First-principles data

compound  case  functional  remark  smallest bond length d(Al–O) [Å]  longest Al–O bond length [Å]  r(Al_surf–O_ads) [Å]
OH-terminated amorphous Al2O3 (7.2 OH nm⁻²)  surface Al atom (bonded to 5 O, and to O of the adsorbate; 1.8 Å below the adsorbate-free surface's top heavy atom) beside intact adsorbed 2,2,6,6-tetramethyl-3,5-heptanedione (enol), coverage 0.45 × 10¹⁴ cm⁻²  r2SCAN+rVV10  one small patch, and a learned potential made the glass; the surface is metastable, as it has a lower form  1.82  2.24  1.89